Simulation summary

At the r²SCAN level, ZnBe5N4 (R3m) shows a ΔH_f of -0.96 eV atom⁻¹.
At the r²SCANh level, BiNi2ScO6 (R3) shows an E_g (r2SCANh) of 2.03 eV and an E_g,dir − E_g (r2SCANh) of 0.09 eV.
According to r²SCAN, the (130) face of YNi₂ intermetallic (Cmcm) (non-spin-polarized) has a surface energy σ of 1.48 J/m2.
At the PBEsol+DMFT at 600 K with a fixed double counting level, TiFeAl intermetallic (Pnma) (double counting: fixed, bands: pbesol, kelvin: 600) shows a magnetic-ion PDOS normalized to the total DOS at the poorer DMFT gap edge (0 when the gap is absent or determined by a wide band) of 0.00 %.
According to r²SCAN, the titanium iron gallium carbide TiFe₂GaC₂ (P6₃/mmc) has a magnetic moment of 0.00 μB per atom.
At the r²SCAN level, the lead carbide Pb₇C₂ (C2/m) shows a magnetic moment of 0.00 μB per atom.
According to r²SCAN, LaTi4Pd2 (P4/nmm) (remark: the magnetic order is undecided) has a magnetic moment of 0.20 μB per atom.
According to r²SCAN, the strontium copper fluoride SrCu₂F₆ (Pbcn) has a density ρ of 4.55 g/cm^3, a ΔE vs. competing phases of 21 meV atom⁻¹ and a crystal binding energy relative to isolated atoms of 4.28 eV atom⁻¹.
At the r²SCAN level, the lanthanum copper oxide LaCu₃O₆ (P4/mmm) shows a density ρ of 6.28 g/cm^3, a ΔE vs. competing phases of 192 meV atom⁻¹, a crystal binding energy relative to isolated atoms of 4.53 eV atom⁻¹ and a density of states at the Fermi energy of 0.55 per eV per atom.
At the LDA against the same mixture relaxed again level, TiV₃Co₂AlB₁₂ (Imm2) (compare: mixture) shows a LDA energy relative to the mixture of competing phases of 20 meV atom⁻¹.
According to r²SCAN, LuScVFe₃ intermetallic (R3m) has a shear modulus G of 61 GPa and a modulus of elasticity of 150 GPa.
According to r²SCAN, the chromium oxide CrO₃ (Ama2) has a ΔH_f of -1.64 eV atom⁻¹. As measured, it has a formation enthalpy of -589.5 kJ/mol (298.15 K).
At the r²SCAN level, the yttrium boride Y₅B₂ (Cmmm) (remark: the magnetic order is undecided) shows a highest magnetic moment on any atom of 0.46 Bohr magnetons, a magnetisation μ_0M of 0.19 T, an absolute DOS spin polarization at E_F of 4 % and an energetic preference for ferromagnetism over the lowest-lying alternative ordering of 0.0 meV per magnetic atom.
According to r²SCAN, CaZnHf2N4 (P-3m1) has a cell volume per atom of 13.4 Å^3/atom.
At the r²SCAN level, Ti₂Cr₂AlC₃ MAX phase shows a magnetic moment of 0.00 μB per atom.
According to r²SCAN, BaHgGe2O6 (P-1) has a density ρ of 5.98 g/cm^3, a ΔE vs. competing phases of 5 meV atom⁻¹ and a crystal binding energy relative to isolated atoms of 4.62 eV atom⁻¹.